Computed values

According to r2SCAN, Rh5Pt3 [#123] has an interband ε2 (0.5 eV) of 190, an interband ε2 (0.75 eV) of 87, an interband ε2 (1 eV) of 61, an interband ε2 (1.25 eV) of 46, an interband ε2 (1.5 eV) of 39 and an interband ε2 (2 eV) of 29.
At the r2SCAN level, La2RhZnIn [P21/m] shows a field gradient Vzz (In) of 4.24 ×10²¹ V/m², a field gradient's asymmetry (In) of 0.06, a quadrupole coupling size (In) of 79.2 MHz and a highest NQR line (In) of 13.2 MHz.